Formula & System & Theory & Remark & Nuclear quadrupole coupling constant C_Q of ⁷¹Ga [MHz] & η (EFG) \\
\hline
underdense amorphous InGaZnO4 of density 4.75 g/cm³ & Ga atom (bonded to 4 O; 3.21 Å from the defect) at an O vacancy holding one H (charge +1; as H on metal; the missing O was bonded to 2 In and 1 Ga; nearest metals Ga at 1.7 Å, In at 2.0 Å, In at 2.4 Å, Ga at 3.3 Å and Zn at 3.8 Å) & r2SCAN meta-GGA & such values missed their lab check; a learned potential made the glass & 12.2 & 0.45 \\